formula & symmetry & system & functional & remark & result \\
\hline
gaseous ZrCl3(NSi2H6) & - & name: trichloro(disilylamido)zirconium & binary-encounter-Bethe (BEB) theory on Hartree-Fock orbitals with an ωB97M-V threshold & not checked against measurements; Hartree-Fock's electronic state may differ from DFT's & rate coefficient for ionization by electron impact (Maxwell–Boltzmann distribution, k_BT_e = 2 eV) 3e-16 m³/s; rate coefficient for ionization by electron impact (Maxwell–Boltzmann distribution, k_BT_e = 3 eV) 3.2e-15 m³/s; rate coefficient for ionization by electron impact (Maxwell–Boltzmann distribution, k_BT_e = 5 eV) 2.5e-14 m³/s; rate coefficient for ionization by electron impact (Maxwell–Boltzmann distribution, k_BT_e = 10 eV) 1.4e-13 m³/s \\
Mg2Ga5 & I4/mmm & r²SCAN geometry & LAK + Boltzmann transport with a constant mean free path & the same calculation in r2SCAN missed its lab check & Hall carrier density at 295 K from the absolute value of the average Hall coefficient 2.09 ×10²² cm⁻³; μH(295 K) per nm of mean free path 1.51 cm²/Vs \\
near-interface V_N in a SiO2/Si3N4 stack & - & site in the amorphous Si3N4 film, 1.8 Å off interface 1, CN = 3 (Si) & hybrid DFT (HSE06) & one site in one model; the defect moves or rebonds away from this site; this method missed its lab check; includes rebonding & total mass-weighted displacement, +1/-1 16.7 amu^½ Å \\
gaseous CoO & - & name: cobalt monoxide & ωB97M-V//ωB97X-D3(BJ) & - & energy of the optimised cation relative to the vertically ionised molecule 0.00 eV \\
otherwise H-terminated Si(110) & - & band of the symmetric Si-Cl stretch of Cl bonded to Si (mixed with the Si-Si stretch of SiH bonded to two Cl and Si; one mode per cell) at the reacting site after the step SiH2Cl2(g) → SiHCl2* + H* (at two bonded surface atoms (bare Si and bare Si)), lateral cell size 1.3 nm² & DFT (PBEsol) & the product may have lower forms & harmonic normal-mode frequency 517 cm-1 \\
ordinary Hf–O bond in the vicinity of the interface of amorphous HfO2 on amorphous In2O3 & - & 2.0 Å into the amorphous HfO2 from interface 1, total charge 0, reaction: Hf-O + H2 → Hf-H + H-O & r²SCAN + harmonic transition-state theory & one path at one site in one model; an end point may not be fully relaxed; the path dips below its end; the products have a lower arrangement; only H's modes are counted, with one too many at the saddle; no tunnelling; not checked against measurements & hydrogen-to-deuterium isotope effect on the backward reaction rate at 125 °C 1.8; hydrogen-to-deuterium isotope effect on the backward reaction rate at 400 °C 1.3 \\
the reaction tmm* → CH2C(CH)CH2* + H* on Ru(10-11) & - & tmm: trimethylenemethane & rev-vdW-DF2 & not checked against measurements & ΔE_rxn (species adsorbed separately) -0.13 eV \\
O_N in the TiN(001)/a-HfO2/TiN(001) stack & - & electrode site coordinated to 6 Ti, 4.2 Å in from interface 1, density per area 8.6×10¹³ cm⁻² & DFT (r2SCAN) & one site in one model & shortest bond distance from the O atom, to a neighboring Ti 2.18 Å; QTAIM atomic charge of O -1.46 e \\
methylated a-SiO2 representing SiOCH, with surface densities of 2.8 nm⁻² for Si-CH3 and 1.4 nm⁻² for OH & - & inhibitor layer of ethanol (bound by EtOH → C2H5O* + H*, opening a bond of the surface), lateral cell area: 1.45 nm² & r²SCAN+rVV10 & this method missed its lab check on layers' densities and losses; one patch of a glass that a learned potential made; sensitive to the site; the slab may have a lower form; this layer may not form & reaction energy per added molecule from 0 to 0.7 per nm² -1.29 eV; reaction energy per added molecule from 0.7 to 1.4 per nm² -0.99 eV; reaction energy per added molecule from 1.4 to 2.1 per nm² -0.55 eV; reaction energy per added molecule from 2.1 to 2.8 per nm² -0.58 eV; reaction energy per added molecule from 2.8 to 3.4 per nm² -0.72 eV; reaction energy per added molecule from 3.4 to 4.1 per nm² -0.39 eV \\
Al3Sc & - & {100}-microfaceted close-packed step (A step) on the (111) surface, L12 structure, unreconstructed, one layer high, from the vicinal (112) surface with terraces 6.7 Å wide, lowest-energy edge termination in PBEsol at midway chemical potentials, whose least coordinated atom is Sc with 7 neighbours, with 0.33 more Sc atoms per period than the crystal and its terraces would have, for the Sc atom with 7 neighbours within 3.46 Å & DFT (PBEsol) & - & atomic shift from the bulk-truncated position perpendicular to the vicinal plane (positive toward the vacuum) -0.03 Å; average change from bulk in the lengths of bonds to neighboring atoms -0.5 %; centroid of the occupied d-projected DOS with respect to EF -1.26 eV \\
a-In–Ga–Zn–O with cation ratio In:Ga:Zn = 5:1:3 & - & O atom (bonded to 2 In and 1 Zn; to 2 In and 2 Zn without the defect; 1.71 Å from the defect) at an O vacancy holding two H (charge +2; as one H on metal and a hydroxyl; the missing O was bonded to 3 In and 1 Zn; nearest metals In at 2.1 Å, In at 2.1 Å, In at 2.6 Å, Zn at 2.7 Å and In at 3.6 Å) & DFT (r2SCAN) & not checked against measurements; a learned potential made the glass; includes a lasting rearrangement of the glass; without the cell's charged background, about 0.2 eV higher per unit of positive charge; with the core hole its sign may differ & O 1s XPS binding energy shift (initial-state approximation) referenced to the mean of all O sites in the defect-free film -0.32 eV; ΔEB(O 1s, initial state) with respect to the same site in the defect-free cell -0.19 eV \\
elementary step CH3NC(CH3)NC* + O* → CH2NC(CH3)NC* + OH* on Rh(111) & - & - & optB88-vdW//rev-vdW-DF2 & the same calculation in rev-vdW-DF2 missed its lab check & energy barrier measured from the isolated adsorbed reactants 1.42 eV \\
bare TiSi2 (C54) (001) & - & MoCl5 adsorbed on a full inhibitor layer of butanethiol (bound by BuSH → C4H9S* + H*; 5.1 per nm²), lateral cell area: 1.57 nm² & transition-state theory on optB88-vdW//r²SCAN+rVV10 & not checked against measurements; each molecule is taken to wait as the bound ion; the adsorbed precursor is ionized, so this holds only at about one per cell; the slab has a lower form; with estimated vibrations & molecular desorption activation energy from the local Arrhenius slope at 400 °C 1.41 eV; log10 of the molecular desorption rate constant in s⁻¹ at 250 °C 3.3; log10 of the molecular desorption rate constant in s⁻¹ at 400 °C 6.3; log10 of the molecular desorption rate constant in s⁻¹ at 550 °C 8.2 \\
dissociation of gaseous La(NH2)2 into La(NH2) and NH2 & - & - & ωB97M-V//ωB97X-D3(BJ) & not checked against measurements & bond dissociation energy (BDE) at 0 K 3.79 eV \\
the gas-phase oxidative addition Rh(EtCp)(CO) + NH3 → RhH(EtCp)(NH2)(CO) & - & - & transition-state theory with Eckart tunneling on ωB97M-V//ωB97X-D3(BJ) & this method missed its lab check on rates; may be far slower at low pressure; the pair may be trapped as a complex & log10 k at 100 °C (high-pressure limit, k in cm³ molecule⁻¹ s⁻¹) -15.2; log10 k at 200 °C (high-pressure limit, k in cm³ molecule⁻¹ s⁻¹) -15.0; log10 k at 300 °C (high-pressure limit, k in cm³ molecule⁻¹ s⁻¹) -14.8; log10 k at 400 °C (high-pressure limit, k in cm³ molecule⁻¹ s⁻¹) -14.6 \\
gas-phase reaction GeOF⁻ → GeO⁻ + F & - & - & ωB97M-V//ωB97X-D3(BJ) & not checked against measurements & fragmentation energy at 0 K 5.71 eV \\
gas-phase dissociative ionization e⁻ + Al(vinyl) → Al + C2H3⁺ + 2 e⁻ & - & - & ωB97M-V//ωB97X-D3(BJ) & not checked against measurements & thermodynamic energy threshold E_thr at 0 K 11.94 eV \\
S segregant at the coincidence interface between Cu(111) and β-Si3N4(0001) & - & substituting at the most open Cu lattice site, areal density one solute per 0.50 nm², 9:1 cell matching, rotation angle 0°, Si3N4 in-plane strains of -0.3% and -0.3% & DFT (r2SCAN) & not checked against measurements; an idealized interface, with no sites tried inside the Si3N4 & E_seg relative to a substitutional site in bulk Cu (negative if bound) -0.86 eV \\
full-Heusler LiIrGa2 & - & - & r²SCAN + spin-orbit coupling + Boltzmann transport & the same calculation in r2SCAN missed its lab check & electron mean free path at 295 K, ρλ/ρph 4.45 nm; current-weighted electron mean free path at 295 K 4.97 nm \\
the reaction Al(CH3)2ClF* + TiF3* → Ti(CH3)F3* + Al(CH3)ClF* on Al-terminated Al3Ti(110) & - & - & rev-vdW-DF2 & this method puts whole depositions too far uphill & ΔE_rxn (species adsorbed separately) -0.73 eV \\
monoclinic HfO2 & P21/c & interstitial B, net spin 1 μB at charge 0 and 0 μB at charge -1 & DFT (r2SCAN) & one charge is never the lowest (negative U); such values missed their lab check & relaxation energy in charge state 0, from the equilibrium geometry of charge state -1 1.41 eV; relaxation energy in charge state -1, from the equilibrium geometry of charge state 0 1.07 eV \\
isolated neutral Se–Ba atom pair & - & lowest-energy spin-unrestricted solution found & scalar-relativistic r²SCAN & - & expectation value of the total spin-squared operator S² at r = 0.7 Å 2.02; expectation value of the total spin-squared operator S² at r = 0.8 Å 2.00; expectation value of the total spin-squared operator S² at r = 0.9 Å 2.00; expectation value of the total spin-squared operator S² at r = 1 Å 2.00; expectation value of the total spin-squared operator S² at r = 1.1 Å 2.00; expectation value of the total spin-squared operator S² at r = 1.2 Å 2.00 \\
an O vacancy near the interface of SiO2 on the polar faces of GaN & - & 0.7 Å into the amorphous SiO2 from interface 1, the Ga face, (0001), of GaN against SiO2, at a site bonded to 2 Ga + 1 Si & hybrid DFT (HSE06) & one site in one model & net spin moment of the cell at charge -2 0.00 Bohr magnetons; d_min(Si-Ga) across the vacancy, q = -2 2.44 Å \\
substitutional S on Si sites at the Σ11 (113)[1-10] symmetric tilt grain boundary of fluorite-type CoSi2 & - & one impurity atom per 0.94 nm² & DFT (r2SCAN) & not checked against measurements; the host has moments that may be an artifact; the fracture surfaces are metastable & effect of solute on work of separation, per solute atom, Rice-Wang (positive = cohesion-enhancing, negative = embrittling), without solute rearrangement to other surface sites -1.59 eV; segregation-induced change in ideal work of fracture per unit area, solute staying at its as-cleaved site -0.27 J m⁻²; E(solute at its as-cleaved free-surface site) − E(solute substituted in bulk CoSi2) -1.96 eV \\